Simulation summary

With HSE06 on r²SCAN geometries, we obtain for an O atom (bonded to 3 In and 1 Zn; 3.33 Å from the defect) at an O vacancy holding two H (charge +2; as one H on metal and a hydroxyl; the missing O was bonded to 4 Zn; nearest metals Zn at 1.9 Å, Zn at 1.9 Å, Zn at 2.1 Å, Zn at 3.2 Å and Zn at 3.4 Å) in amorphous In-Zn-O with In:Zn = 1:3 (remark: such values missed their lab check; a learned potential made the glass; the sign means little, as η is near 1) a quadrupole coupling C_Q of ¹⁷O of 2.07 MHz.
Calculations on one impact of a neutral 35 eV Ar atom on reconstructed a-Al$_2$O$_3$ surface with F (θ = 0°, impact point 0.1 Å from the topmost atom, F, trajectory 0.07 Å from F sitting 1.3 Å above the top and 0.98 Å from top-level Al, T = 0 K, depth measured downward from the host's top atom, negative above it) with r²SCAN molecular dynamics (remark: one trajectory, not a mean; a learned potential made the glass) yield a kinetic energy of the slab (at 291.7 fs) of 9.49 eV and a kinetic energy of the slab (at 333.7 fs) of 9.85 eV.
Calculations on decohesion between adjacent (10$\bar{1}$1) planes in Sc (space group P6$_3$/mmc) (cleaved between atomic layers spaced 2.10 Å apart) with r2SCAN meta-GGA (remark: not checked against measurements; a lower, probably false magnetic state was set aside) yield a relaxed work of separation (both faces together, in the 1×1 cell) of 2.61 J/m², a rigid work of separation (both faces together, unrelaxed) of 2.70 J/m², a peak traction (in rigid separation) of 11.6 GPa, an opening at the peak traction of 0.94 Å and a rigid work of separation per broken bond of 0.48 eV.
Calculations on the reaction Ni(tmeda)Cl2* → NiCl2* + tmeda* on Ni/Si-terminated NiSi(111) precovered with 7.8 Ni per nm² (1.54 nm² cell, tmeda: tetramethylethylenediamine) with harmonic transition-state theory on RPBE//rev-vdW-DF2 (remark: an adsorbed state may be short-lived; it may split as it lands; the path may rise further; only an estimate, as no saddle converged; may be too fast, as any rise to the separated fragments isn't counted; may be bound too weakly, as this method favours another spin) yield a log10 of the forward rate constant in s⁻¹ (200 °C) of 7.1, a log10 of the forward rate constant in s⁻¹ (300 °C) of 8.0 and a log10 of the forward rate constant in s⁻¹ (400 °C) of 8.5.
With RPBE ΔSCF on r²SCAN+rVV10 geometries, we obtain for a C atom (bonded to 4 C) of intact adsorbed dicobalt hexacarbonyl tert-butylacetylene on bare Cu(111) surface (areal coverage of 0.67 per square nanometer) (remark: not checked against measurements; partly dissociated, with a bond stretched by over 18%) a core-level C 1s binding-energy shift (relative to C bonded to 4 C in gaseous CCTBA, after adding the adsorbate-free surface's work function) of -1.81 eV.
With optB88-vdW//rev-vdW-DF2, we obtain for the fragmentation of surface-bound Si$_3$H$_8$ into SiH$_3$SiH$_2$ and SiH$_3$ adsorbates on Si-terminated Mo$_3$Si(110) after preadsorption of 8.9 × 10¹⁴ Cl atoms/cm² (in-plane cell area 1.35 nm²) (remark: the same calculation in rev-vdW-DF2 missed its lab check on clean surfaces' barriers; the layer rearranges into a higher form than its reference, and a lower one may exist; DFT didn't follow the whole path) an activation barrier from the adsorbed reactant of 2.69 eV, a reverse activation barrier from the separately adsorbed products of 0.97 eV and an energy of the transition state relative to the gas-phase reactant of 2.20 eV.
Calculations on the reaction Mo((CH3)3CN)2(N(CH3)2)2* + O* → Mo(CH3C(CH2)(CH3)N)((CH3)3CN)(N(CH3)2)2* + OH* on Mo(321) precovered with 7.8 O per nm² (1.67 nm² cell) with harmonic transition-state theory on optB88-vdW//rev-vdW-DF2 (remark: the same calculation in rev-vdW-DF2 missed its lab check on clean surfaces' barriers; the layer rearranges into a higher form than its reference, and a lower one may exist; it may split as it lands; may be too fast, as any rise to the separated fragments isn't counted) yield a log10 of the forward rate constant in s⁻¹ (200 °C, per site at unit coverages) of -2.5, a log10 of the forward rate constant in s⁻¹ (300 °C, per site at unit coverages) of 0.0 and a log10 of the forward rate constant in s⁻¹ (400 °C, per site at unit coverages) of 1.8.
With HSE06 hybrid DFT, we obtain for interstitial H near the interface of GeO2 on Ge(110) (1.3 Å into the amorphous GeO2 from interface 2, bonded to 1 O at charge +1, bonded to 1 O at charge -1) (remark: one site in one model; its rebonding leaves an atom further out short of a bond; the H stays a proton, with its electrons on the stack's own atoms; its depth differs with its charge; this method missed its lab check) an effective correlation energy U (charge 0) of -0.37 eV.
With r²SCAN+rVV10, we obtain for α-quartz SiO2(10-10) with 7.6 vicinal silanols per nm², after adsorbing 3.1 HF per nm² (surface area of 1.31 nm² per cell) (remark: from a provisional projection) a mean H-O ICOHP (added H bonded to 1 O) of -9.22 eV and a mean H-O bond order ICOBI (added H bonded to 1 O) of 0.76.
Calculations on the breaking of the Sn-O bond in a cluster model of SnO$_2$, Sn(OH)$_3$-OSn(OH)$_3$, on reaction with HF$_2$⁻ in the aqueous phase (6 added explicit waters, c(etchant) = 1 mol/L, via initial addition of the new group to the metal) with r²SCAN-D4/SMD//B3LYP-D4 (remark: this method missed its lab check; includes the metal's uptake of water; the metal may hold too few waters; forms with a further bridge, which can be much lower, were left out) yield a Gibbs energy of the reactant complex relative to the separated reactants (25 °C) of -137.7 kJ/mol, a Gibbs energy of the first transition state relative to the separated reactants (Sn-F forms and H transfer, 25 °C) of -84.8 kJ/mol, a Gibbs energy of the first intermediate relative to the separated reactants (with the bond whole and a new group other than water on the metal, 25 °C) of -148.4 kJ/mol, a Gibbs energy of the second transition state relative to the separated reactants (Sn-F forms, 25 °C) of -106.8 kJ/mol, a Gibbs energy of the second intermediate relative to the separated reactants (with the bond whole and a new group other than water on the metal, 25 °C) of -175.0 kJ/mol and a Gibbs energy of the third transition state relative to the separated reactants (H transfer, 25 °C) of -127.0 kJ/mol.
With r2SCAN meta-GGA, we obtain for oxygen vacancy near the a-La$_2$O$_3$/a-HfO$_2$ interface (distance to interface 1 = 4.9 Å, in a-La$_2$O$_3$, La coordination number 4) (remark: one site in one model; a lower electronic state wasn't relaxed; the same calculation in HSE06 missed its lab check) an effective correlation energy U (charge -1) of 0.21 eV.
With HSE06 on r²SCAN+rVV10 geometries, we obtain for layered hexagonal (held flat) Zn0.67Mg0.33O with Zr on 4.17% of the cation sites and compensating vacancies on 4.17% of the cation sites (stress-free, one quasi-random Zn28Mg16Zr2O48 cell) (remark: not checked against measurements) a highest filled level relative to the wurtzite phase's (aligned at the anions) of 0.08 eV and a lowest empty level relative to the wurtzite phase's (aligned at the anions) of 0.07 eV.
Calculations on an interstitial of H within the atomic layer of free-standing single-layer GaSe with r²SCAN+rVV10 (remark: one charge is never the lowest in HSE06 (negative U); such values missed their lab check) yield a transition level above valence band (+1/0) of 1.54 eV, a transition level below conduction band (+1/0) of 1.05 eV, a transition level relative to the vacuum level (+1/0) of -4.54 eV, a transition level above valence band (0/-1) of 1.14 eV, a transition level below conduction band (0/-1) of 1.45 eV and a transition level relative to the vacuum level (0/-1) of -4.94 eV.
With PBE0-D3(BJ) on r²SCAN+rVV10 geometries, we obtain for the reaction Ti-O + NH3 → Ti-NH2 + H-O of one molecule with one Ti-O bond in vitreous TiSi$_2$O$_6$ (single reaction site chosen for low E$_{product}$, 2.18 Å bond, first shell of attacked Ti: 6 O, of leaving O: 3 Ti, θ at O = 92° and 98° relative to the bond) (remark: barely checked against measurements; a learned potential made the glass; other bonds change too; probably about 0.2 eV too low, to judge by coupled cluster on molecules; the search is unsure in glasses with a metal) a transition-state energy (relative to the free gas and the empty glass) of 0.15 eV.
With r²SCAN+rVV10, we obtain for the band of the scissor of SiH2 bonded to two Ge (one mode per cell) at the reacting site after the step SiH2(g) → SiH2* (at the two atoms of one dimer (bare Ge and bare Ge)) on (2×1) reconstruction of clean Si(001) (in-plane cell area of 2.4 nm²) (remark: not checked against measurements; the product may have lower forms) an infrared intensity (per cell, field normal to the surface) of 65 km/mol.
Calculations on the reaction As-As + HF → As-F + H-As of one molecule with one As-As bond in amorphous As2Se3 (at one 2.52 Å bond picked as typical, with the attacked As bonded to 2 Se and 1 As, and the leaving As to 2 Se and 1 As at angles of 93° and 106° to the bond, at the transition state) with r²SCAN+rVV10 (remark: a learned potential made the glass; the highest of 3 saddles; a higher saddle may lie on the way) yield an imaginary wavenumber with the rest of the glass held still of 738 cm-1, a distance from the attacked As to the leaving As of 2.51 Å, a distance from the attacked As to the molecule's F of 2.55 Å, a distance from the molecule's F to the transferred H of 1.54 Å and a distance from the leaving As to the transferred H of 1.59 Å.
With ωB97X-D3(BJ), we obtain for the vapor-phase silylation Ir(acac)(1,5-cod) + SiH$_2$Cl$_2$ → Ir(SiHCl$_2$)(1,5-cod) + Hacac (Hacac: acetylacetone (enol), acac: acetylacetonate, cod: 1,5-cyclooctadiene) a transition-state entropy at 298 K and 1 bar (relative to the separated reactants, singlet path, step 2 of 2) of -170.4 J/(mol K) and a zero-point contribution to the transition-state enthalpy (relative to the separated reactants, singlet path, step 2 of 2) of -1.7 kJ/mol.
With HSE06 hybrid DFT, we obtain for a Ga–H defect pair (Ga$_{\mathrm{Al}}$–H$_{\mathrm{i}}$) in AlN (charge 0, spin 1/2, about Cs symmetry, nucleus: N with 3 Al at 1.88 to 1.92 Å, 1 Ga at 1.95 Å and 1 H at 2.12 Å, 2.12 Å from the atom with the most spin, mean of 2 alike) (remark: this charge is never the stable one) a principal ¹⁴N hyperfine value (smallest in size) of 8.18 MHz, a principal ¹⁴N hyperfine value (middle in size) of 8.21 MHz, a principal ¹⁴N hyperfine value (largest in size) of 18.5 MHz and a core-polarization part of the isotropic ¹⁴N hyperfine coupling of -3.06 MHz.
Calculations on the recoil ejection of GaCl from the surface of initially bare GaAs(110), then modified (added Cl: 1.5 per nm²) (kick along the outward normal to the group GaCl as a whole, which has 3 Ga-As bonds to the surface and whose Ga lies 1.79 Å below the highest atom, 1.35 nm² cell at 0 K) with r2SCAN meta-GGA (remark: on a coarse k-mesh that may miss the band edges) yield a calculated band gap of the slab (before the kick) of 1.73 eV.
Calculations on N$_2$O adsorbed on the Ir(111) surface with 1.9 preadsorbed EtCp ligands per nm² (in-plane cell area 1.61 nm²) with r²SCAN+rVV10//rev-vdW-DF2 (remark: the same calculation in rev-vdW-DF2 missed its lab check on clean surfaces) yield an adsorption energy (negative if bound) of -1.05 eV.
Calculations on an ordered monolayer of the amine C6H7N (R-NH2 → RNH2*, R = phenyl) on bare tetragonal SrTiO3(001), TiO2-ended (3.3 molecules per nm², 1 per cell) with BEEF-vdW on rev-vdW-DF2 geometries (remark: this kind of calculation missed its lab check; such changes were mostly too negative) yield a change in work function on coating (the step in the vacuum level, with no band bending) of -1.46 eV.
Calculations on a single Sb adatom at a B step (with a triangular microfacet) of Pd(111) with DFT (PBEsol) (remark: not checked against measurements; the program warned about an electronic state) yield an adsorption energy at the step's foot, from the free atom (negative if bound) of -5.865 eV.
With r²SCAN with semicore states, we obtain for an O atom (bonded to 2 Ga and 1 Zn at 1.82 to 1.95 Å) in amorphous Ga-Zn-O with Ga:Zn = 2:1 (quenched structure 3, no defects) (remark: such values missed their lab check; a learned potential made the glass) a quadrupole coupling C_Q of ¹⁷O of 4.91 MHz.
With HSE06-D3(BJ)//r²SCAN+rVV10, we obtain for the reaction Hf(CH3)* + F* + Al(CH3)3(g) → Hf(CH3)2* + AlF(CH3)2(g) at a top Hf atom (originally bonded to 6 F) on ($\bar{1}$11) facet of HfF$_4$ (surface area of 1.78 nm² per cell) (remark: not checked against measurements) a reaction energy of the ligand's uptake of 0.29 eV.
Calculations on a freestanding 0.76 nm (10$\bar{1}$0) film of Ni$_2$Al$_3$ (space group P$\bar{3}$m1) (thickness 7 atomic layers, two Al-terminated surfaces, T = 300 K, I ∥ [1$\bar{2}$10]) with RPBE on rescaled r²SCAN geometries (remark: not checked against measurements) yield a ballistic conductance per width (Fermi level shifted by -0.2 eV) of 4.14 G₀/nm, a ballistic conductance per width (Fermi level shifted by -0.1 eV) of 4.09 G₀/nm, a ballistic conductance per width (Fermi level shifted by +0.1 eV) of 5.03 G₀/nm and a ballistic conductance per width (Fermi level shifted by +0.2 eV) of 5.80 G₀/nm.
Calculations on a Ga atom (bonded to 5 O; 3.80 Å from the defect) at an O vacancy holding two H (charge 0; as two H on metals; the missing O was bonded to 3 Ga; nearest metals Ga at 1.8 Å, Ga at 1.9 Å, Ga at 2.0 Å, Ga at 2.8 Å and Ga at 3.2 Å) in amorphous-phase Ga$_2$O$_3$ with r2SCAN meta-GGA (remark: such values missed their lab check; a learned potential made the glass) yield a quadrupole coupling C_Q of ⁷¹Ga of 10.8 MHz and a field-gradient asymmetry η of 0.15.
Calculations on initially bare Ag(111), after adsorbing 20.8 F per nm² (0.86 nm² cell) with RPBE//r²SCAN+rVV10 (remark: a rebuilt layer, which a real surface needn't reach; r2SCAN+rVV10 missed its lab check on level shifts) yield a work function of 6.68 eV and a change in work function from the unmodified surface of 2.42 eV.
Calculations on perovskite SrZrO$_3$ with 1 Sc substituting for Zr and 1 H interstitial per 8 formula units (stress-free P1 cell, most stable ordering found, pseudocubic frame with a ≤ b ≤ c) with DFT (PBEsol) (remark: not checked against measurements; includes local shifts around the defects) yield a mean polar displacement of Zr along a of 0.008 Å, a mean polar displacement of Zr along b of 0.004 Å and a mean polar displacement of Zr along c of 0.018 Å.
Calculations on the product complex of the gas-phase ligand exchange Ta(CH3)3Cl2 + AlCl3 → Ta(CH3)2Cl3 + Al(CH3)Cl2 (singlet) with ωB97X-D3(BJ) yield a Al-C distance (bond that the reaction forms) of 1.93 Å and a Al-C Mayer bond order (bond that the reaction forms) of 1.15.
With r²SCAN+rVV10, we obtain for Pd_4 cluster adsorbed on Pt(111) (most stable isomer lying flat on the surface) (remark: the program warned about an electronic state) a shortest Pd-Pd distance within the cluster of 2.72 Å, a shortest distance to a surface Pt atom of 2.60 Å, a net Bader charge on the cluster of 0.27 e, a net Hirshfeld spin moment on the cluster of 0.0 μB and an adhesion energy against the free cluster frozen in this shape (positive if bound) of 9.99 eV.
Calculations on a Ca–Cl defect pair (Ca$_{\mathrm{Zr}}$–Cl$_{\mathrm{O}}$) in monoclinic ZrO$_2$ (space group P2$_1$/c) (charge 0, spin 1/2, on the O site with 3 Zr at a mean 2.09 Å, about C1 symmetry, nucleus: Zr with 6 O at 2.06 to 2.19 Å and 1 Cl at 2.48 Å, 4.42 Å from the atom with the most spin) with DD-PBE0 on HSE06 geometries (remark: this charge is never the stable one; the isotropic part is numerically unsure by about 3 MHz; the isotropic part lacks core polarization) yield an isotropic ⁹¹Zr hyperfine coupling a of -1.98 MHz.
Calculations on an added N atom (bonded to 1 N at 1.09 Å; 4.8 Å into the amorphous InGaZnO4 from the interface) at an O vacancy with 2 N in place of 2 O beside it (charge +5; spin moment 1 μB; 4.0 Å into the amorphous InGaZnO4 from the interface) in a stack of simulation model 2 of a non-crystalline SiO$_2$ layer over non-crystalline InGaZnO$_4$ with HSE06 hybrid DFT (remark: one small model of the interface; includes a wider rearrangement of the stack; an unsure alignment; atoms move off their sites; the defect has rebonded away from its first site) yield an intrinsic-atomic-orbital (IAO) charge of N (ground state) of 0.04 e.